DFT results

r²SCAN+rVV10 gives the etch step (*Si)2(*SiH)SiH + H2O2(g) → (*Si)(*SiH)SiH(OH) + *Si(OH) (H2O2 breaking the Si-Si back bond) on Si(100)-(2×1):H with one H on each dimer atom (simulation cell with a 1.18 nm² cross-section parallel to the surface) (remark: not checked against measurements) a binding energy of the reactant on the surface before reaction (negative if bound) of -0.30 eV and a reaction energy ΔE_r from the isolated reactants to the product of -4.17 eV.

RPBE//r²SCAN+rVV10 predicts that the etch step (*O)2Si(OH)2 + H2O(g) → (*O)Si(OH)3 + *OH (H2O breaking the Si-O back bond; once the site has reacted with 1 H2O) on SiO2(101) surface in the α-cristobalite phase with a silanol number of 4.9 OH/nm² (single silanols) (computational cell spanning 1.63 nm² in the surface plane) (remark: not checked against measurements) has an initial-state adsorption energy E_ad (negative for binding) of -0.40 eV, an energy of the product state with respect to the non-interacting reactants of 0.25 eV and a reaction energy at the most favourable site found (product relative to separated reactants) of 0.15 eV.